1. monoclinic ZrO2 in P21/c, La on Zr's site next to interstitial H, charge -2, atom: Zr with 7 O at 1.99 to 2.33 Å and 1 H at 2.10 Å, 2.1 Å from the defect: r2SCAN QTAIM atomic charge of Zr in the ground state 2.59 e, Zr Bader charge variation ΔQ with respect to the perfect lattice -0.07 e